First-principles data

crystal & symmetry & case & functional & remark & result \\
\hline
FeIr3 & Pm-3m, cubic & - & PBEsol+SOC & - & density of states within about 0.4 eV of the Fermi energy 1.082 states/eV per atom; maximum atom-resolved spin moment 2.252 μB; maximum magnitude of the site-projected orbital moment 0.085 μB \\
IrRuNiSi3 & Pm, monoclinic & - & r²SCAN & - & density of states within about 0.4 eV of the Fermi energy 0.375 states/eV per atom \\
Lu6TaO12 & R-3, rhombohedral & biaxially strained by -1% in the (0001) plane & PBEsol & - & density of states within about 0.4 eV of the Fermi energy 0.459 states/eV per atom; elastic strain energy 2.978 meV atom⁻¹; half-trace of the in-plane stress tensor (compression negative) -3.512 GPa \\
TaSn2Pt2Se10 & P-3m1 & +1.6% uniaxial strain along [1-100] & r2SCAN+rVV10 & - & density of states within about 0.4 eV of the Fermi energy 0.207 states/eV per atom \\
NaRuO3 & R-3c & - & TPSS & not the ground state & density of states within about 0.4 eV of the Fermi energy 0.579 states/eV per atom; spin polarization near the Fermi level 22.16 %; maximum atom-resolved spin moment 0.969 μB \\
CdCu7O8 & P3m1, trigonal & biaxially strained by -1% in the (0001) plane & PBEsol & - & density of states within about 0.4 eV of the Fermi energy 1.006 states/eV per atom; elastic strain energy 1.020 meV atom⁻¹; half-trace of the in-plane stress tensor (compression negative) -1.394 GPa \\
Hf4Ni4BiSb3 & Fmm2 & - & OFR2 & - & density of states within about 0.4 eV of the Fermi energy 0.584 states/eV per atom \\
YRu4Si6 & I-42m, tetragonal & under uniaxial strain of -3% in the [110] direction & rSCAN & - & density of states within about 0.4 eV of the Fermi energy 0.340 states/eV per atom \\
GaB5P6 & P3m1, trigonal & biaxially strained by +3% in the (10-10) plane & PBEsol & - & density of states within about 0.4 eV of the Fermi energy 0.106 states/eV per atom; elastic strain energy 23.64 meV atom⁻¹; half-trace of the in-plane stress tensor (compression negative) 9.779 GPa \\
Ru3Pd3Al5Sn & Cmm2, orthorhombic & (001) in-plane biaxial strain of +1%, no out-of-plane cell relaxation & PBEsol & - & density of states within about 0.4 eV of the Fermi energy 0.257 states/eV per atom; elastic strain energy 3.700 meV atom⁻¹; half-trace of the in-plane stress tensor (compression negative) 4.218 GPa \\
Mn3Se4 & P63/m, hexagonal & - & PBEsol & - & density of states within about 0.4 eV of the Fermi energy 0.715 states/eV per atom; spin polarization near the Fermi level -10.49 %; maximum atom-resolved spin moment 2.795 μB \\
Sn2As3O10 & Cm & on the lattice of Sn2P3O10 & PBEsol & - & density of states within about 0.4 eV of the Fermi energy 0.171 states/eV per atom \\
Mg5Zn & Pmma, orthorhombic & - & r²SCAN & - & density of states within about 0.4 eV of the Fermi energy 0.342 states/eV per atom \\
ordered Ba0.5Sr0.5Co2P4 & P4/mmm, tetragonal & at a pressure of 12 GPa & SOGGA & - & density of states within about 0.4 eV of the Fermi energy 0.520 states/eV per atom \\
ordered TaMo0.5W0.5SiC3 & Cm, monoclinic & biaxially strained by -1.2% in the (001) plane & HSE06 & - & density of states within about 0.4 eV of the Fermi energy 0.253 states/eV per atom; elastic strain energy 4.154 meV atom⁻¹; half-trace of the in-plane stress tensor (compression negative) -4.664 GPa \\
PdPt3Se8 & R-3 & - & PBEsol & - & density of states within about 0.4 eV of the Fermi energy 0.587 states/eV per atom \\